Computed values

| Formula | Space group | Functional | Long-wavelength index of refraction | High-frequency dielectric constant | n(589 nm) | Birefringence in the long-wavelength limit | Birefringence (λ = 589 nm) | V_d |
|---|---|---|---|---|---|---|---|---|
| Sr2MnBr6 | P21/c | r2SCAN+U+rVV10 shifted to the HSE06 gap | 1.88 | 3.53 | 1.92 | 0.016 | 0.017 | 34 |
| trigonal K₂Cr₂HAsO₁₀ | P3₂21, no. 154 | r2SCAN shifted to the HSE06 gap | 1.81 | 3.29 | 1.86 | 0.061 | 0.065 | 23 |
| orthorhombic Ba₃TeO₄Cl₂ | Amm2, no. 38 | r2SCAN shifted to the HSE06 gap | 1.83 | 3.35 | 1.86 | 0.091 | 0.098 | 37 |
| rhombohedral RbK(BF₄)₂ | R3̄m, no. 166 | r2SCAN shifted to the HSE06 gap | 1.35 | 1.83 | 1.36 | 0.000 | 0.000 | 150 |